Simulation summary

DFT (PBE) gives cubic CaSiO3 perovskite (Pm-3m) a G$_{VRH}$ of 149.6 GPa, a Hill-averaged Young's modulus of 364.3 GPa, an elastic tensor component C$_{11}$ of 340.9 GPa, an elastic tensor component C$_{12}$ of 152.1 GPa and an elastic tensor component C$_{44}$ of 203.6 GPa.
MACE-MPA-0 (machine-learned potential) gives AlCoZr$_{6}$Sb (P-62c) (remark: doubtful: it relaxed to a cell whose proportions differ from the given one's by over 8%) a G$_{VRH}$ of 47.85 GPa, a Hill-averaged Young's modulus of 125.1 GPa, a highest phonon frequency at q = 0 for the cell used in the calculation of 248.3 cm^-1 and a total-energy difference E − E(ordered P-6) of 0.309 meV/atom.
PET-MAD-S 1.6 (machine-learned potential) gives SnAuLi$_{2}$ (F-43m) (on the lattice of Li2AuGe) a G$_{VRH}$ of 37.75 GPa, a Hill-averaged Young's modulus of 102.3 GPa, an elastic tensor component C$_{11}$ of 136.4 GPa, an elastic tensor component C$_{12}$ of 108.4 GPa, an elastic tensor component C$_{44}$ of 71.45 GPa and a Poisson's ratio from the Hill-averaged bulk and shear moduli of 0.355.
MACE-MPA-0 (machine-learned potential) predicts that HfBaSe$_{2}$ (R3m) has a G$_{VRH}$ of 3.72 GPa, a Hill-averaged Young's modulus of 10.88 GPa, an elastic tensor component C$_{11}$ of 48.98 GPa, an elastic tensor component C$_{12}$ of 47.07 GPa, an elastic tensor component C$_{13}$ of 42.37 GPa and an elastic tensor component C$_{33}$ of 77.44 GPa.